{"formula": "Ga3As2Sb", "sg": "P3m1", "case": "(11-20) surface, 4.1 Å film", "xc": "optB88-vdW", "ionization potential (IP) [eV]": 5.1}
{"formula": "LiBC₅", "sg": "Amm2", "case": "(010) facet, 11.5 Å thick film", "xc": "r²SCAN", "ionization potential (IP) [eV]": 5.3}
{"formula": "InP", "case": "slab cut parallel to the (110) plane, with a thickness of about 8 Å", "xc": "PBE+D3", "ionization potential (IP) [eV]": 5.3}
{"formula": "AlBN₂", "sg": "P3m1", "case": "(11-20) facet, 12.8 Å thick film", "xc": "PBE", "ionization potential (IP) [eV]": 4.4}
{"formula": "B1 NaBr", "case": "(110) facet, 8.4 Å thick film", "xc": "HSE06@PBE", "ionization potential (IP) [eV]": 6.9}
{"formula": "MgO", "sg": "F-43m", "case": "(110) facet, 11.4 Å thick film", "xc": "PBE", "ionization potential (IP) [eV]": 5.5, "observed": "MgO (Fm-3m): ionisation energy = 6.7 eV (MIES)"}
{"formula": "KSbSe₂", "sg": "P2/c", "case": "(001) facet, 18.8 Å thick film", "xc": "PBEsol", "ionization potential (IP) [eV]": 5.0}
{"formula": "monoclinic HfO₂", "case": "(010) facet, 10.3 Å thick film", "xc": "PBEsol", "ionization potential (IP) [eV]": 3.6}
{"formula": "Mo₃S₄SeTe", "sg": "Cm", "case": "two-dimensional crystal, 3L", "xc": "r²SCAN+rVV10", "remark": "doubtful", "ionization potential (IP) [eV]": 4.4}
{"formula": "ordered W₀.₅Mo₀.₅S₂", "sg": "Pmmn", "case": "two-dimensional crystal, 1 layer thick", "xc": "PBE0@PBE", "ionization potential (IP) [eV]": 6.4}
{"formula": "ordered Sc₀.₈In₀.₂N", "sg": "I4/m", "case": "(001) facet, 4.5 Å thick film", "xc": "PBE", "ionization potential (IP) [eV]": 3.9}
{"formula": "SiO₂", "case": "slab cut parallel to the (001) plane, ≈9 Å thick, O → Se substitution at the outermost O sites", "xc": "PBE", "ionization potential (IP) [eV]": 6.4}
{"formula": "GaN", "case": "slab cut parallel to the (110) plane, ≈10 Å thick, Ga → Sc substitution at the outermost Ga sites", "xc": "r²SCAN+D3(BJ)", "ionization potential (IP) [eV]": 3.3}
{"formula": "HfSiC₂", "sg": "P6₃mc", "case": "(11-20) facet, 8.4 Å thick film", "xc": "HSE06@PBE", "ionization potential (IP) [eV]": 4.0}
{"formula": "Al₄TeSeSO", "case": "two-dimensional crystal", "xc": "MS2", "remark": "doubtful", "ionization potential (IP) [eV]": 4.8}
{"formula": "Ga2AlAs2Sb", "sg": "P3m1", "case": "(11-20) surface, 4.2 Å film", "xc": "HSE06", "ionization potential (IP) [eV]": 5.6}
{"formula": "Sr₂HfO₄", "sg": "Pbam", "case": "(010) facet, 10.3 Å thick film", "xc": "PBE", "ionization potential (IP) [eV]": 4.4}
{"formula": "TaNbP2", "sg": "Pc", "case": "(010) surface, 14.1 Å film", "xc": "r²SCAN", "ionization potential (IP) [eV]": 4.1}
{"formula": "Hf₂ZrSe₃S₃", "case": "two-dimensional crystal", "xc": "HSE06@PBE", "ionization potential (IP) [eV]": 6.3}
{"formula": "K₂AgTaS₄", "sg": "Fddd", "case": "(010) facet, 10.1 Å thick film", "xc": "PBE", "ionization potential (IP) [eV]": 5.0}
{"formula": "hexagonal Na₃P", "sg": "P6₃/mmc", "case": "(0001) facet, 4.4 Å thick film", "xc": "PBEsol", "ionization potential (IP) [eV]": 2.6}
{"formula": "CsRbSiBrI5", "sg": "Imm2", "case": "(010) surface, 11.9 Å film", "xc": "LDA", "ionization potential (IP) [eV]": 5.7}
{"formula": "ilmenite-type KSbO₃", "case": "(10-11) facet, 18.2 Å thick film", "xc": "PBEsol+D3", "ionization potential (IP) [eV]": 4.4}
{"formula": "Hg", "sg": "P6/mmm", "case": "(11-20) surface, 5.6 Å film", "xc": "PBE", "ionization potential (IP) [eV]": 4.3}